DFT results

According to optB86b-vdW on r2SCAN geometries, Ag diffusion by exchange with a vacancy in TaN (space group P-62m) (occupying the Ta lattice site, associated with a missing Ta atom) (remark: not checked against measurements; activation energies built on it missed their lab check) has an Em along [001] of 4.26 eV, an Em (3D), upper bound of 5.69 eV and a highest transition-state energy among the impurity hops, referenced to the ground-state impurity–vacancy complex of 4.12 eV.